Calculated properties

We ran MACE-MPA-0 (machine-learned potential) on Mg6Se5S in P-62m and found that its elastic constant C44 is 25.07 GPa, its Poisson's ratio (Hill average) is 0.277, its longitudinal speed of sound in a polycrystal is 5.247 km/s, its transverse speed of sound in a polycrystal is 2.914 km/s and its elastic Debye temperature is 352.6 K.

When rhombohedral SrLa2TiO6 in R-3 (on the lattice of SrLa2SnO6) is calculated with SevenNet-l3i5 (machine-learned potential), the elastic constant C44 is 36.13 GPa, the Poisson's ratio (Hill average) is 0.237, the longitudinal speed of sound in a polycrystal is 5.025 km/s, the transverse speed of sound in a polycrystal is 2.951 km/s and the elastic Debye temperature is 384.6 K.

We ran PBEsol on monoclinic NbPtAg3Pd in C2/m and found that its volume is 16.0 Å³/atom.

When orthorhombic Mo2RuNiSi2 in Ima2 is calculated with PBEsol, the volume is 15.0 Å³/atom.

We ran r2SCAN on monoclinic Bi2InS4I in C2/m (-1.5% biaxial strain in the (001) plane) and found that its hole mass (harmonic mean over directions) is 0.713 m_e, its energy relative to the unstrained cell is 3.375 meV/atom and its mean in-plane stress, positive in tension is -1.277 GPa.

When rhombohedral Mg4Cd3Se5Te2 in R3m is calculated with SevenNet-l3i5 (machine-learned potential) (remark: without LO-TO splitting), the highest zone-center phonon frequency is 256 cm-1.

We ran PET-MAD-S 1.6+D3(BJ) (machine-learned potential) on orthorhombic K2AgAuCl5F in Fmm2 and found that its formation energy is -1.39 eV/atom.

When cubic Ge in Pm-3n is calculated with OFR2 (remark: doubtful: the k-mesh, or the interpolation on it, may be too coarse), the density of states within about 0.2 eV of the Fermi level is 0.481 states/eV per atom.

When monoclinic P2S3 in P2_1/c (on the lattice of As2S3) is calculated with rev-vdW-DF2, the hole mass (harmonic mean over directions) is 1.357 m_e.

When tetragonal Pt5AlGe in P4/mmm is calculated with PET-OMAD-S (machine-learned potential), the shear modulus (Hill average) is 76.99 GPa, the Young's modulus (Hill average) is 206.3 GPa, the elastic constant C11 is 297.1 GPa, the elastic constant C12 is 176.9 GPa, the elastic constant C13 is 175.6 GPa and the elastic constant C33 is 279.0 GPa.

When tetragonal BaY2N2 in I4/mmm is calculated with PBEsol, the calculated band gap is 0.00 eV.

We ran HSE06+D3 on monoclinic C2Cl6Zn in P2_1/c (at 2 GPa) and found that its density is 2.503 g/cm³, its mean distance to the nearest neighbour is 1.784 Å and its mean distance from the Cl site to its first shell of neighbours is 1.764 Å.

We ran r2SCAN on monoclinic Pb2ZnSnTe4 in P2/m and found that its formation energy is -0.34 eV/atom.

We ran optB88-vdW on monoclinic PdNiSi2 in P2_1/m (at 6 GPa) and found that its calculated band gap is 0.00 eV.

When tetragonal CaC2 in I4/mmm (+4.5% biaxial strain in the (001) plane, other dimensions held) is calculated with AM05, the calculated band gap is 1.50 eV.

We ran PET-OMat-S (machine-learned potential) on orthorhombic CuGaSiSe4 in Ama2 and found that its transverse speed of sound in a polycrystal is 2.091 km/s and its elastic Debye temperature is 239.3 K.

We ran LDA on triclinic AlGa3TeSeS2 in P1 (P1 order with 50% unlike pairs) (remark: doubtful: it includes the strain energy of another functional's geometry) and found that its formation energy is -0.58 eV/atom.

When tetragonal Co3Cu2Pd2Ni in P-4m2 is calculated with EAM (force field), the elastic constant C44 is 80.60 GPa, the Poisson's ratio (Hill average) is 0.345, the longitudinal speed of sound in a polycrystal is 4.710 km/s, the transverse speed of sound in a polycrystal is 2.288 km/s and the elastic Debye temperature is 331.4 K.

We ran HSE12s on Cr4BC in P4/mbm and found that its density of states within about 0.4 eV of the Fermi level is 0.489 states/eV per atom.

When Cu2CdSiS4 in Ama2 is calculated with PBEsol, the formation energy is -0.41 eV/atom.

When tetragonal TiSiO4 in I4_1/a (+1.5% uniaxial strain along [110]) is calculated with GW (G₀W₀@r2SCAN), the calculated band gap is 4.09 eV.

We ran PBEsol on Li2TlAsS4 in I-42m (remark: doubtful) and found that its hole mass (harmonic mean over directions) is 0.677 m_e.

We ran PET-OMat-S (machine-learned potential) on orthorhombic ScAgZn6 in Amm2 and found that its shear modulus (Hill average) is 14.74 GPa, its Young's modulus (Hill average) is 41.45 GPa, its highest zone-centre vibration of the computed cell is 256.3 cm⁻¹, its energy relative to the P4/mmm order is 29.35 meV/atom, its Poisson's ratio (Hill average) is 0.406 and its longitudinal speed of sound in a polycrystal is 3.667 km/s.

When tetragonal RhPt8 in I4/mmm is calculated with MACE-MPA-0 (machine-learned potential), the lowest optical phonon at the zone centre (negative if imaginary) is 86.17 cm⁻¹.